Simulation summary

HSE06-D3(BJ)//r²SCAN+rVV10 predicts that the reaction AsHC(CH3)3* → AsH* + H* + CH2C(CH3)2(g) (β-hydride elimination; the group's β H atom goes to a surface P atom that is bonded to its site) at two bonded surface atoms (Ga-AsHC(CH3)3 and P-H) on otherwise unpassivated GaP(110) surface (1.25 nm² cell) (remark: not checked against measurements; a lower path may exist) has an energy barrier of 2.75 eV and a reverse activation energy from the adsorbed products of 0.93 eV. r²SCAN+rVV10 predicts that the reaction O-H* + InMe3 → O-InMe2* + CH4 (first ligand exchange) on GaN(0001) with every top Ga atom capped, three in four by OH and one in four by H$_{2}$O (1.05 nm² cell) (remark: this method missed its lab check on barriers; other bonds change too; the polar slab has an unscreened field) has an E$_{a}$ from the adsorbed state of 0.27 eV, a ΔE$_{TS}$ with reactants at infinite separation as reference of -0.71 eV, a reverse activation energy from the adsorbed products of 1.67 eV and an overall reaction barrier, maximum energy rise from any state to a subsequent state, including product desorption of 0.27 eV. HSE06-D3(BJ)//r²SCAN+rVV10 gives the ligand transfer F* + Zn(CH3)2 → CH3* + ZnF(CH3), which hands CH3 to a top La atom (originally bonded to 9 F) on (0001)-oriented LaF$_{3}$ surface (1.33 nm² cell) (remark: r2SCAN+rVV10 missed its lab check on barriers; a lower path may exist) an E$_{a}$ from the adsorbed state of 1.93 eV, a saddle-point energy relative to the separated reactants of 1.19 eV and a reverse activation energy from the adsorbed products of 0.33 eV. r²SCAN+rVV10 gives the etch step (*O)2SiF2 + HF(g) → (*O)SiF3 + *OH (HF breaking the Si-O back bond, with a neighbouring group of the surface as the proton's relay; once the site has reacted with 1 HF) on α-cristobalite SiO2(101) with 4.9 NH2 per nm² (1.63 nm² cell) (remark: this method missed its lab check on barriers; the surface is metastable, as it has a lower form) an E$_{a}$ (from the adsorbed state) of 0.68 eV, a saddle-point energy relative to the separated-reactant asymptote of 0.01 eV and a back-reaction barrier of 0.51 eV. HSE06-D3(BJ)//r²SCAN+rVV10 gives the reaction AsH* → As* + H* (decomposition of an adsorbed fragment; the group's H moves to a surface Si atom that is two bonds from its site) bridging the two atoms of one dimer (Si and Si) on otherwise adsorbate-free Si(001)-(2×1) (2.36 nm² cell) (remark: r2SCAN+rVV10 missed its lab check on barriers; a spin crossing wasn't calculated; the path was followed in a higher electronic state) an energy barrier of 0.80 eV. HSE06-D3(BJ)//r²SCAN+rVV10 predicts that the reaction Zn(CH3)2(g) → ZnCH3* + CH3* (dissociative adsorption; ZnCH3 goes to the As atom and CH3 to the In atom) at a threefold atom at the trench's edge and the dimer atom that it bears (bare In and bare As) on clean InAs(001) β2(2×4) (2.96 nm² cell) (remark: r2SCAN+rVV10 missed its lab check on barriers) has an E$_{a}$ from the adsorbed state of 0.45 eV, a ΔE$_{TS}$ with reactants at infinite separation as reference of -0.51 eV, a reverse barrier height E$_{b}$,rev of 0.66 eV and a max(E$_{j}$ − E$_{i}$) over all states i and later states j of the reaction path of 0.45 eV. r²SCAN+rVV10 predicts that the reaction SiHCl* → SiH* + Cl* (decomposition of an adsorbed fragment; the group's Cl moves to a surface Si atom that is two bonds from its site) bridging the two atoms of one dimer (Si and Si) on otherwise clean Si0.5Ge0.5(001)-2×1, strained to the lattice of Si (−2.0%) (2.36 nm² cell) (remark: this method missed its lab check on barriers; may be too high, as neighbouring dimers tilt alike at a saddle; one random arrangement of the alloy) has an energy barrier of 0.66 eV and a reverse barrier height E$_{b}$,rev of 0.65 eV. rev-vdW-DF2//r²SCAN+rVV10 predicts that the ligand transfer F* + Hacac → acac* + HF, which hands acac to a top Ca atom (originally bonded to 7 F) on (111)-oriented CaF$_{2}$ surface (1.52 nm² cell) (remark: r2SCAN+rVV10 missed its lab check on barriers; a lower path may exist) has an E$_{a}$ from the adsorbed state of 0.73 eV, a saddle-point energy relative to the separated reactants of 0.04 eV, a reverse activation energy from the adsorbed products of 0.10 eV and an overall activation energy with desorption included, taken as the largest climb from any state to a later one of 1.35 eV.